Calculated properties

mBEEF gives Mo2GaC MAX phase (P63/mmc) (+2.25% shear strain between [1-100] and [11-20]) a DOS near EF (about ±0.2 eV) of 0.535 states/eV per atom.
mTASK predicts that tetragonal SrBaAs (I4/mmm) has a DOS near EF (about ±0.2 eV) of 0.267 states/eV per atom.
HSE predicts that monoclinic Ag7Pb3 (C2/m) (at a pressure of 10 GPa) has a DOS near EF (about ±0.2 eV) of 0.253 states/eV per atom.
r²SCAN gives monoclinic Ag2Te2S (C2/m) (+3% [010] uniaxial strain) a DOS near EF (about ±0.2 eV) of 0.450 states/eV per atom, an elastic strain energy of 1.914 meV per atom and a uniaxial stress (tension positive) of 0.771 GPa.